Computed values

r2SCAN with spin–orbit coupling gives tetragonal FeCo₂Ga₄ (I4/mmm) a local orbital moment on Fe for spin quantisation along the c axis of 0.039 μB and a m_orb(Fe) for M ∥ a of 0.049 μB. HSE06 with spin–orbit coupling predicts that rhombohedral Bi₃AsTe₆ (R3m) has an intrinsic thermopower at 600 K of 4 μV/K and an intrinsic thermopower at 900 K of -12 μV/K. HSE06 with spin–orbit coupling predicts that holes in trigonal Ba₃CaBi₂O₉ (P-3m1) has a Seebeck coefficient at 300 K and a carrier concentration of 1e+18 cm⁻³ of 744 μV/K, a Seebeck coefficient at 300 K and a carrier concentration of 1e+19 cm⁻³ of 546 μV/K, a Seebeck coefficient at 300 K and a carrier concentration of 1e+20 cm⁻³ of 350 μV/K and a Seebeck coefficient at 300 K and a carrier concentration of 1e+21 cm⁻³ of 167 μV/K. r2SCAN+rVV10 gives the 197Au Mössbauer spectrum of orthorhombic AuPSe (Pca2₁) a quadrupolar splitting for Au of 2.57 mm/s, an EFG Vzz (Au) of 24.1 ×10²¹ V/m² and an EFG asymmetry parameter η at the Au site of 0.18. HSE06 with spin–orbit coupling predicts that tetragonal SrAgTeF (P4/nmm) has a S (undoped, τ ∝ 1/DOS, 900 K) of -1038 μV/K. r2SCAN+U predicts that EuZr(BO3)2 (R-3) has a Curie temperature of 0.59 K, a TMF of 0.82 K, a Curie–Weiss θ of 0.82 K, a spin wave (SW) bandwidth WSW of 0.087 meV, a spin-wave stiffness constant D of 0.25 meV Å² and an exchange stiffness constant of 0.01 pJ/m. r2SCAN with HSE06 band edges gives the point defect Gd_Bi in monoclinic BiGaIr₂S₆ (P2₁/m) (under the most favorable growth conditions for the defect) an E_form (EF at midgap) of 0.34 eV. r2SCAN with spin–orbit coupling gives tetragonal CrIr₂Pt (P4/mmm) a local orbital moment on Ir for spin quantisation along the c axis of 0.085 μB, a m_orb(Ir) for M ∥ a of 0.095 μB and a m_orb(Pt) for M ∥ a of 0.037 μB.